C in place of one Al atom 4.7 Å below the Al-terminated θ-CuAl2(001) surface, C relaxes off the site by r2SCAN+rVV10 on rescaled rev-vdW-DF2 geometries (remark: the same calculation in rev-vdW-DF2 missed its lab check on pure metals) => E<sub>sub</sub> (C from CH<sub>4</sub>(g) − 2 H<sub>2</sub>(g), Al to Al(s)) 3.76 eV
As in place of one Si atom in the top plane of the Si-terminated tetragonal WSi2(112) surface by rev-vdW-DF2 (remark: this method missed its lab check on pure metals) => substitutional impurity formation energy (μ_As set by gaseous AsH<sub>3</sub> minus 3/2 H<sub>2</sub>, μ_Si by bulk solid Si) -1.38 eV, seg. energy (ref. like site at depth 4.4 Å, negative favors this site) -1.27 eV
Ru in place of one Ni atom 2.0 Å below the ferromagnetic Ni(111) surface by r2SCAN+rVV10 on rescaled rev-vdW-DF2 geometries (remark: the same calculation in rev-vdW-DF2 missed its lab check on pure metals) => substitution energy of Ru for Ni relative to solid Ru and ferromagnetic bulk Ni 0.47 eV, seg. energy (ref. like site at depth 4.0 Å, negative favors this site) 0.00 eV
Si_Ir antisite 3.5 Å below the Si-terminated IrSi(011) surface, unit cell with b < a < c by RPBE on rescaled rev-vdW-DF2 geometries (remark: the same calculation in rev-vdW-DF2 missed its lab check on pure metals; a whole plane shifted sideways, so it may depend on the slab's size) => substitutional energy of Si at the Ir site (μ_Si and μ_Ir from the pure solids) 1.36 eV
Ti-substituted NbSi<sub>2</sub>(10-12) (Si-terminated, one Si → Ti, site depth 0.4 Å) by BEEF-vdW on rescaled rev-vdW-DF2 geometries (remark: the same calculation in rev-vdW-DF2 missed its lab check on pure metals) => substitutional energy of Ti at the Si site (μ_Ti and μ_Si from the pure solids) 0.94 eV, seg. energy (ref. like site at depth 4.1 Å, negative favors this site) -0.06 eV
Mn in place of one Ir atom 4.6 Å below the stepped Ir(211) surface by BEEF-vdW on rescaled rev-vdW-DF2 geometries (remark: the same calculation in rev-vdW-DF2 missed its lab check on pure metals) => substitutional defect formation energy E<sub>f</sub> (μ_Mn from the isolated atom, μ_Ir from the elemental solid) -3.91 eV
Sn in place of one Al atom in the top plane of the Al-terminated RuAl(100) surface by r2SCAN+rVV10 on rescaled rev-vdW-DF2 geometries (remark: the same calculation in rev-vdW-DF2 missed its lab check on pure metals) => E<sub>sub</sub> (Sn replacing Al, solid α-Sn and solid Al references) 0.60 eV, seg. energy (ref. like site at depth 5.8 Å, negative favors this site) -0.74 eV
Cu substituting for one Ni atom at a depth of 1.7 Å in Ni/Si-terminated NiSi(111), unit cell with b < a < c by rev-vdW-DF2 (remark: this method missed its lab check on pure metals) => substitution energy of Cu for Ni relative to solid Cu and ferromagnetic bulk Ni 1.11 eV, seg. energy (ref. like site at depth 4.0 Å, negative favors this site) -0.14 eV
Ga in place of one Si atom 2.1 Å below the Ru/Si-terminated CsCl-type RuSi(110) surface by BEEF-vdW on rescaled rev-vdW-DF2 geometries (remark: the same calculation in rev-vdW-DF2 missed its lab check on pure metals) => substitutional impurity formation energy (μ_Ga set by gaseous GaH<sub>3</sub> minus 3/2 H<sub>2</sub>, μ_Si by bulk solid Si) -0.71 eV, seg. energy (ref. like site at depth 4.2 Å, negative favors this site) 0.15 eV
C substituting for one Ta atom at a depth of 1.2 Å in Si-terminated TaSi<sub>2</sub>(10-12), C shifts off the site during geometry optimization by r2SCAN+rVV10 on rescaled rev-vdW-DF2 geometries (remark: the same calculation in rev-vdW-DF2 missed its lab check on pure metals; metastable, as the impurity lies lower away from the site) => E<sub>sub</sub> (C from CH<sub>4</sub>(g) − 2 H<sub>2</sub>(g), Ta to Ta(s)) 5.08 eV
Ag in place of one Cu atom in the top plane of the Cu(111) surface by rev-vdW-DF2 (remark: this method missed its lab check on pure metals) => substitutional energy of Ag at the Cu site (μ_Ag and μ_Cu from the pure solids) -0.03 eV, seg. energy (ref. like site at depth 4.1 Å, negative favors this site) -0.47 eV
W substituting for Pd in amorphous Pd<sub>78</sub>Cu<sub>6</sub>Si<sub>16</sub>, avg. over sites by r2SCAN (remark: not checked against measurements; a learned potential made the glass) => substitutional defect formation energy (bulk W and bulk Pd reservoirs) 1.49 eV
Al substituting for one Co atom in the top layer of Co/Si-terminated CoSi<sub>2</sub>(110) by RPBE on rescaled rev-vdW-DF2 geometries (remark: the same calculation in rev-vdW-DF2 missed its lab check on pure metals) => substitution energy of Al for Co relative to solid Al and ferromagnetic bulk Co 0.75 eV, seg. energy (ref. like site at depth 3.8 Å, negative favors this site) -1.51 eV
As substituting for one Ta atom at a depth of 1.3 Å in Al-terminated Al<sub>3</sub>Ta(110), As shifts off the site during geometry optimization by RPBE on rescaled rev-vdW-DF2 geometries (remark: the same calculation in rev-vdW-DF2 missed its lab check on pure metals) => substitutional impurity formation energy (μ_As set by gaseous AsH<sub>3</sub> minus 3/2 H<sub>2</sub>, μ_Ta by bulk solid Ta) 1.25 eV, seg. energy (ref. like site at depth 4.0 Å, negative favors this site) -0.57 eV
Ag in place of one Rh atom 4.3 Å below the Al/Rh-terminated RhAl(110) surface by BEEF-vdW on rescaled rev-vdW-DF2 geometries (remark: the same calculation in rev-vdW-DF2 missed its lab check on pure metals) => substitutional energy of Ag at the Rh site (μ_Ag and μ_Rh from the pure solids) 2.65 eV
Pt in place of one Mo atom in the top plane of the Mo(111) surface by r2SCAN+rVV10 on rescaled rev-vdW-DF2 geometries (remark: the same calculation in rev-vdW-DF2 missed its lab check on pure metals) => substitutional energy of Pt at the Mo site (μ_Pt and μ_Mo from the pure solids) -0.98 eV, seg. energy (ref. like site at depth 5.2 Å, negative favors this site) -1.52 eV
F in place of one Ta atom 0.9 Å below the N-terminated ε-TaN(10-11) surface, F relaxes off the site by rev-vdW-DF2 (remark: this method missed its lab check on pure metals; metastable, as the impurity lies over 1 eV lower away from the site) => E<sub>f</sub>(F_Ta) vs. HF(g) − 0.5 H<sub>2</sub>(g) and solid Ta 1.66 eV, seg. energy (ref. like site at depth 3.3 Å, negative favors this site) -2.74 eV
C substituting for one Ni atom at a depth of 3.8 Å in Si-terminated NiSi<sub>2</sub>(111), C shifts off the site during geometry optimization by r2SCAN+rVV10 on rescaled rev-vdW-DF2 geometries (remark: the same calculation in rev-vdW-DF2 missed its lab check on pure metals; a whole plane shifted sideways, so it may depend on the slab's size) => reaction energy for replacing one Ni with C, consuming CH<sub>4</sub>(g) and forming 2 H<sub>2</sub>(g) and ferromagnetic Ni(s) 5.82 eV
substitutional Si impurity at a lattice site 2.2 Å beneath the (110) surface of Nb by RPBE on rescaled rev-vdW-DF2 geometries (remark: the same calculation in rev-vdW-DF2 missed its lab check on pure metals) => substitutional energy of Si at the Nb site (μ_Si and μ_Nb from the pure solids) -0.70 eV, seg. energy (ref. like site at depth 4.6 Å, negative favors this site) 0.33 eV
Si in place of one Al atom 2.9 Å below the Al-terminated NiAl(100) surface by r2SCAN+rVV10 on rescaled rev-vdW-DF2 geometries (remark: the same calculation in rev-vdW-DF2 missed its lab check on pure metals; the clean slab may be magnetic) => substitutional energy of Si at the Al site (μ_Si and μ_Al from the pure solids) 0.52 eV
substitutional O impurity at a lattice site 2.3 Å beneath the (111) surface of Pt, O shifts off the site during geometry optimization by r2SCAN+rVV10 on rescaled rev-vdW-DF2 geometries (remark: the same calculation in rev-vdW-DF2 missed its lab check on pure metals; metastable, as the impurity lies over 1 eV lower away from the site) => substitution energy ΔE<sub>sub</sub> (O reservoir: H<sub>2</sub>O gas minus H<sub>2</sub>, Pt reservoir: solid Pt) 3.26 eV, seg. energy (ref. like site at depth 4.6 Å, negative favors this site) -0.09 eV
Al-terminated γ-TiAl(110) with one Ti atom replaced by Mg at a depth of 4.2 Å, Miller indices refer to the four-atom cell by r2SCAN+rVV10 on rescaled rev-vdW-DF2 geometries (remark: the same calculation in rev-vdW-DF2 missed its lab check on pure metals; the slab may have a lower magnetic state) => substitutional energy of Mg at the Ti site (μ_Mg and μ_Ti from the pure solids) 0.89 eV
P in place of one Zr atom 4.3 Å below the Si-terminated ZrSi2(021) surface, axes c < a < b, P relaxes off the site by rev-vdW-DF2 (remark: this method missed its lab check on pure metals) => substitutional impurity formation energy (μ_P set by gaseous PH<sub>3</sub> minus 3/2 H<sub>2</sub>, μ_Zr by bulk solid Zr) 3.87 eV
one carbon atom incorporated substitutionally on the silicon sublattice of TiSi<sub>2</sub> (C54 phase) 0.5 Å below the Si/Ti-terminated (131) surface, axes chosen so that a < b < c by RPBE on rescaled rev-vdW-DF2 geometries (remark: the same calculation in rev-vdW-DF2 missed its lab check on pure metals; a host atom moved far off its site) => E<sub>sub</sub> (C from CH<sub>4</sub>(g) − 2 H<sub>2</sub>(g), Si to Si(s)) 3.10 eV, seg. energy (ref. like site at depth 4.6 Å, negative favors this site) -1.31 eV
one Ti atom filling a single Si vacancy in the top atomic layer of the Si-terminated (011) facet of PtSi, unit cell with b < a < c by BEEF-vdW on rescaled rev-vdW-DF2 geometries (remark: the same calculation in rev-vdW-DF2 missed its lab check on pure metals; magnetic, but relaxed without spin) => substitutional energy of Ti at the Si site (μ_Ti and μ_Si from the pure solids) 0.50 eV, seg. energy (ref. like site at depth 5.1 Å, negative favors this site) 0.19 eV
one Sb atom filling a single Al vacancy in the top atomic layer of the Al-terminated (110) facet of Al<sub>3</sub>Ti by BEEF-vdW on rescaled rev-vdW-DF2 geometries (remark: the same calculation in rev-vdW-DF2 missed its lab check on pure metals) => substitutional impurity formation energy (μ_Sb set by gaseous SbH<sub>3</sub> minus 3/2 H<sub>2</sub>, μ_Al by bulk solid Al) -2.04 eV, seg. energy (ref. like site at depth 5.4 Å, negative favors this site) -1.14 eV
N-doped W(110) (one substitutional N in the topmost layer), N shifts off the site during geometry optimization by r2SCAN+rVV10 on rescaled rev-vdW-DF2 geometries (remark: the same calculation in rev-vdW-DF2 missed its lab check on pure metals; metastable, as the impurity lies lower away from the site) => substitutional impurity formation energy (μ_N set by gaseous NH<sub>3</sub> minus 3/2 H<sub>2</sub>, μ_W by bulk solid W) 0.90 eV, seg. energy (ref. like site at depth 4.4 Å, negative favors this site) -2.40 eV
Cu in place of one Si atom in the top plane of the Si-terminated tetragonal MoSi2(112) surface by RPBE on rescaled rev-vdW-DF2 geometries (remark: the same calculation in rev-vdW-DF2 missed its lab check on pure metals; metastable, as the impurity lies lower away from the site) => substitutional energy of Cu at the Si site (μ_Cu and μ_Si from the pure solids) 0.61 eV, seg. energy (ref. like site at depth 4.4 Å, negative favors this site) -1.10 eV
Hf substituting for one Mo atom at a depth of 1.5 Å in Si-terminated Mo<sub>3</sub>Si(110) by BEEF-vdW on rescaled rev-vdW-DF2 geometries (remark: the same calculation in rev-vdW-DF2 missed its lab check on pure metals) => substitutional energy of Hf at the Mo site (μ_Hf and μ_Mo from the pure solids) -0.16 eV, seg. energy (ref. like site at depth 4.1 Å, negative favors this site) -0.09 eV
W in place of one Si atom 2.1 Å below the Sc-terminated ScSi(010) surface, axes c < a < b, W relaxes off the site by RPBE on rescaled rev-vdW-DF2 geometries (remark: the same calculation in rev-vdW-DF2 missed its lab check on pure metals; a host atom moved far off its site) => substitutional energy of W at the Si site (μ_W and μ_Si from the pure solids) 3.09 eV
B in place of one Ru atom 2.3 Å below the stepped Ru(10-15) surface by r2SCAN+rVV10 on rescaled rev-vdW-DF2 geometries (remark: the same calculation in rev-vdW-DF2 missed its lab check on pure metals) => substitutional impurity formation energy (μ_B set by gaseous BH<sub>3</sub> minus 3/2 H<sub>2</sub>, μ_Ru by bulk solid Ru) 0.14 eV, seg. energy (ref. like site at depth 3.9 Å, negative favors this site) -0.87 eV
Ag replacing one Ni atom at a depth of 3.8 Å in Ni-terminated δ-Ni<sub>2</sub>Si(100), unit cell with b < a < c by rev-vdW-DF2 (remark: this method missed its lab check on pure metals; the clean slab may be magnetic) => substitution energy of Ag for Ni relative to solid Ag and ferromagnetic bulk Ni 1.94 eV